PBEsol (partly with r²SCAN force constants) + T-matrix and Boltzmann transport gives Bi on Si's site in β-Si3N4 (space group P63/m) (charge -1, Bi relaxed off the site, like an interstitial beside a vacancy, no free-carrier scattering, 1e20 defects/cm³) (remark: the same calculation in r2SCAN missed its lab check on dopants that give free carriers; this method makes the pure crystal's conductivity far too high) a mean phonon-defect scattering rate from the mass change alone (2 THz) of 13 ns⁻¹, a mean phonon-defect scattering rate from the mass change alone (3 THz) of 180 ns⁻¹, a mean phonon-defect scattering rate from the mass change alone (4 THz) of 500 ns⁻¹, a mean phonon-defect scattering rate from the mass change alone (6 THz) of 120 ns⁻¹, a mean phonon-defect scattering rate from the mass change alone (8 THz) of 78 ns⁻¹ and a mean phonon-defect scattering rate from the mass change alone (12 THz) of 67 ns⁻¹.
PBEsol ΔSCF on r²SCAN+rVV10 geometries predicts that an Al atom (bonded to 3 H and N, and to 3 Ru of the surface) of intact adsorbed AlH3(NMe3) on Ru(0001) slab with H adatoms in threefold fcc sites at full monolayer coverage (coverage 0.99 × 10¹⁴ cm⁻²) (remark: its lab check passed, but had no case like this; its calibration, in a metal, may not carry over) has a core-level Al 2p3/2 binding energy (from the Fermi level, calibrated to one measured line) of 73.07 eV.
PBE0-D3(BJ)/SMD//B3LYP-D4 gives Si-O hydrolysis aided by F⁻ (aqueous, SiO2 modeled as the cluster SiF3-OSiH3) (3 additional explicit waters, etchant concentration 1 mol/L, associative mechanism, alternative to the lowest-energy path located) (remark: this method missed its lab check; rough, as a constrained structure stands in for a saddle) a Gibbs energy barrier at 25 °C (largest rise from the reactants or any minimum reached first) of 38.6 kJ/mol.
r²SCAN + T-matrix and Boltzmann transport gives a substitutional Ta impurity at the Al site in AlN (aluminum nitride) (1 × 10²⁰ cm⁻³ defects in the +1 charge state, 1 unpaired electron each, excluding scattering by free carriers) (remark: this method missed its lab check on dopants that give free carriers; the defect's scattering is probably a little low; leaves out scattering by the defect's spin or reorientation; the force constants are rough) a mean phonon-defect scattering rate (2 THz) of 40 ns⁻¹, a mean phonon-defect scattering rate (3 THz) of 220 ns⁻¹, a mean phonon-defect scattering rate (4 THz) of 190 ns⁻¹, a mean phonon-defect scattering rate (6 THz) of 85 ns⁻¹, a mean phonon-defect scattering rate (8 THz) of 97 ns⁻¹ and a mean phonon-defect scattering rate (12 THz) of 100 ns⁻¹.
r²SCAN+rVV10 predicts that the etch step (*NH)(*O)Si(OH)2 + H2O(g) → (*NH)Si(OH)3 + *OH (H2O breaking the Si-O back bond, with a neighbouring group of the surface as the proton's relay; once the site has reacted with 1 H2O) on amorphous Si2N2O with 1.7 NH2, 3.4 OH and 3.4 NH per nm² (at the Si that starts bonded to O at 1.62, O at 1.63, O at 1.66 and N at 1.71 Å, whose 1.66 Å bond breaks, 1.18 nm² cell) (remark: its edge-sharing tetrahedra may be unusually reactive; one patch of a glass that a learned potential made; one site of one small amorphous model; the surface is metastable, as it has a lower form) has a zero-point correction to the reaction energy (from the separated reactants to the product) of 0.05 eV.
ωB97M-V/SMD//B3LYP-D4 with no outer waters predicts that the monoanion [As(C6H4O2)2(OH)2]⁻ in water solution (octahedral, singlet, ligand bound by 4 phenolic O; ligand, in any protonation state: catecholate) has a HOMO energy of -7.984 eV, a LUMO energy (may be a diffuse state) of 0.772 eV, a continuum solvation energy of -230.6 kJ/mol and a dipole moment (about the center of mass) of 5.32 D.
PBEsol on HSE06 geometries predicts that interstitial H (charge +1; 2.6 Å into the amorphous Al2O3 from the interface at the Ga face (0001) of GaN; nearest its centre are H at 0.0 Å, O at 1.0 Å and Al at 2.3 Å) in a stack of Al2O3 film on the GaN(0001) substrate (remark: atoms' shifts narrowly missed their lab check; one small model of the interface; the glass has partly ordered) has an initial-state O 1s binding-energy shift caused by the defect (one atom 2.6 Å from the defect's centre) of 0.43 eV, an initial-state Al 2p binding-energy shift caused by the defect (one atom 2.7 Å from the defect's centre) of 0.69 eV, an initial-state O 1s binding-energy shift caused by the defect (mean over 2 atoms 2.9 Å from the defect's centre, the lower in value of 2 sorts there) of 0.36 eV, an initial-state O 1s binding-energy shift caused by the defect (one atom 2.9 Å from the defect's centre, the higher in value of 2 sorts there) of 0.42 eV, an initial-state Al 2p binding-energy shift caused by the defect (one atom 3.0 Å from the defect's centre) of 0.35 eV and an initial-state Al 2p binding-energy shift caused by the defect (one atom 3.2 Å from the defect's centre, the lower in value of 2 sorts there) of 0.30 eV.
r2SCAN meta-GGA predicts that a pair made of a substitutional Al impurity at the Ga site and a substitutional Li impurity at the Ga site in GaN (gallium nitride) (μ_tot(q = +1) = 3 μB, μ_tot(q = 0) = 2 μB) (remark: the same atoms are lower as another defect; the spin is unsure; one charge would lose its carrier to a band; such values missed their lab check) has an effective phonon energy (charge +1, along the +1/0 configuration coordinate) of 26 meV, a relaxation energy (charge 0, from the geometry of charge +1) of 0.24 eV, a Huang Rhys factor (charge 0, from the geometry of charge +1) of 4.3 and an effective phonon energy (charge 0, along the +1/0 configuration coordinate) of 38 meV.
r²SCAN on r²SCAN+rVV10 geometries predicts that a surface Al atom (bonded to 9 Al, and to Ge of the adsorbate; 0.2 Å above the adsorbate-free surface's top heavy atom) beside the adsorbed product of the step GeH4 → GeH3* + H* on clean Al(111) surface (coverage 0.91 × 10¹⁴ cm⁻²) (remark: the product may have lower forms) has a Bader charge of Al (ground state) of 0.81 e and a Bader charge of Al (with the core hole, counting its charge) of -0.70 e.
HSE06-D3(BJ)//r²SCAN+rVV10 gives the ligand transfer F* + AlCl(CH3)2 → Cl* + AlF(CH3)2, which hands Cl to a top Al atom (originally bonded to 5 F; already with 2 Cl in place of as many F) on α-AlF3(01-12) at its fivefold-coordinated site (1.92 nm² slab cell) (remark: r2SCAN+rVV10 missed its lab check on barriers; a higher saddle may lie on the way; a lower path may exist; other bonds change too; the barrier may be largely the molecule's release from another site; the ligand ends on another atom) an overall barrier (largest rise from any state to a later one, desorption included) of 2.77 eV.
r²SCAN+rVV10 gives Al0.75Sc0.25N (wurtzite), Mg content 2.08% and Zr content 2.08% of cation sites (zero stress, one Al34Sc12ZrMgN48 SQS supercell, coherent switching path through the planar layered-hexagonal structure) a mean travel of the anions relative to the cations of 1.085 Å and an effective charge of an anion over its travel of -3.00 e.
r2SCAN meta-GGA predicts that SrTiO3 in the cubic Pm-3m structure with 3.7% of the Sr atoms replaced by Y (6.2×10²⁰ cm⁻³) (periodic neutral impurities, r2SCAN lattice of the undoped host, spin-orbit coupling neglected) (remark: the same calculation in HSE06 missed its lab check; forms that distort the whole host were lower) has a computed change in the band gap on doping (between the host-like band edges) of 0.063 eV.
TASK on r²SCAN geometries gives Tl-substituted Si3Ge (P-4m2, 3.12% of Ge atoms replaced, dopant density 3.8×10²⁰ cm⁻³) (ordered alloy, periodically repeated neutral dopants, lattice constants fixed at the undoped r2SCAN values, no SOC) (remark: the same calculation in HSE06 missed its lab check) an optical effective mass (undoped host with as many holes in rigid bands) of 0.295 m_e and a unscreened plasma energy (undoped host with as many holes in rigid bands) of 1.33 eV.
rev-vdW-DF2//r²SCAN+rVV10 gives the etch step *La + *OH + HCl(g) → *La-Cl + H2O(g) (HCl turning OH into H2O) on hydroxylated hexagonal La2O3(0001), with 10.0 OH per nm² (A_cell = 1.20 nm²) (remark: not checked against measurements; a higher saddle may lie on the way; includes a rearrangement after desorption; no saddle was found; the surface has many forms, and lower ones may exist; the surface is metastable, as it has a lower form) an overall barrier (largest rise from any state to a later one, desorption included) of 0.31 eV.
rev-vdW-DF2//r²SCAN+rVV10 predicts that the reaction O(surface) + 2 HCl(g) → 2 Cl(surface) + H2O(g) on initially bare α-MoO3(010) with 3.1 × 10¹⁴ O atoms/cm² each replaced by 2 Cl (1.29 nm² slab cell) (remark: not checked against measurements; a rebuilt layer, which a real surface needn't reach; the slab may be too thin) has a mean reaction energy (from zero up to this coverage) of -0.03 eV and a mean reaction energy (from 1.5 per nm² up to this coverage) of -0.39 eV.
r²SCAN on HSE06 geometries gives a pair made of a substitutional Al impurity at the Si site and a substitutional Al impurity at the Si site in hafnon (hafnium silicate) (charge -1, spin 1/2, about Cs symmetry, nucleus: Hf with 8 O at 2.09 to 2.33 Å, 2.33 Å from the atom with the most spin) (remark: this charge is never the stable one; the isotropic part lacks core polarization) an isotropic ¹⁷⁷Hf hyperfine coupling a of -9.41 MHz and an axial ¹⁷⁷Hf hyperfine coupling b (A∥ = a + 2b) of -0.46 MHz.
HSE06 hybrid DFT predicts that a substitutional Os impurity at the Zr site in monoclinic zirconia (space group P21/c) (charge +1, spin 3/2, about C1 symmetry, nucleus: O with 1 Os at 1.94 Å and 2 Zr at 2.12 to 2.13 Å, 1.94 Å from the atom with the most spin) has a net p spin on the atom (in its PAW sphere) of 0.066 electrons.
DD-RSH-CAM predicts that the Ar interstitial in ordered Hf0.5Zr0.5O2 (space group P-1) (atomically ordered alloy) (remark: this charge state isn't settled) has a distance from the Ar atom to its nearest neighbour, O (charge +2) of 2.48 Å, a distance from the Ar atom to its nearest neighbour, O (charge 0) of 2.35 Å, a distance from the Ar atom to its nearest neighbour, O (charge -1) of 2.38 Å and a distance from the Ar atom to its nearest neighbour, O (charge -2) of 2.40 Å.
PBEsol on r²SCAN+rVV10 geometries predicts that a (001)-cut slab of θ-Al2O3 (C2/m) with 6 cationic layers and vacuum on both sides (2 F for each of 2 O removed from each face per 34 Å² cell, 2×1, Miller indices referred to a 11.8 × 2.9 × 5.6 Å cell) (remark: not checked against measurements) has an energy change from the bare film (per O replaced by 2 F, taking up HF and giving off H2O, negative if favorable) of -2.728 eV.
RPBE//rev-vdW-DF2 predicts that AlH2(Me-amd) adsorbed on Al-terminated Ni2Al3(10-11) (Me-amd: N,N'-dimethylacetamidinate) (remark: the same calculation in rev-vdW-DF2 missed its lab check on binding energies) has a harmonic free energy of adsorption at 10 Pa (200 °C) of 0.43 eV, a harmonic free energy of adsorption at 10 Pa (300 °C) of 0.78 eV and a harmonic free energy of adsorption at 10 Pa (400 °C) of 1.13 eV.
r2SCAN meta-GGA gives AlN in the flat-layer P6_3/mmc-type hexagonal structure (planarity imposed), with Li on 12.5% and Hf on 25% of cation sites (zero stress, one Al30Hf12Li6N48 special quasirandom structure (SQS)) (remark: not checked against measurements) an energy relative to the wurtzite phase of 41.1 meV per formula unit.
rev-vdW-DF2 gives the elementary step AlH(CH3)2* ⟶ AlH(CH3)* + CH3* on RuAl(100) (Al termination) precovered with 1.9 PF3/nm² (slab cell with a surface area of 1.07 nm²) (remark: this method missed its lab check on clean surfaces' barriers; it may split as it lands) an activation barrier from the adsorbed reactant of 0.81 eV.
rev-vdW-DF2 gives the reaction Cu(P(CH3)3)(acac)* → Cu(CH3C(O)CHC(CH2)O)(P(CH3)3)* + H* on Cu(111) (acac: acetylacetonate) (remark: this method missed its lab check) an activation barrier from the adsorbed reactant of 1.07 eV and an energy of the transition state relative to the gas-phase reactant of -0.73 eV.
HSE06 hybrid DFT gives O_i defect in amorphous In-Ga-Zn oxide, cation ratio In:Ga:Zn = 3:1:1 (at a site where it relaxes in charge state 0 to a peroxide ion, with O–In bonds of 2.26, 2.29 and 2.31 Å on one O and 2.27 and 2.28 Å on the other) (remark: a learned potential made the glass; not checked against measurements, and a related check on crystals missed; a single hole may be bound too weakly; one site in one model; includes a lasting rearrangement of the glass) an effective correlation energy U of -0.49 eV.